Calculated properties

1. In3GaAl2N6 (space group P3m1), P3m1 order with 12% unlike pairs: PET-OMat-S (machine-learned potential) mean atomic volume 13 Å³ per atom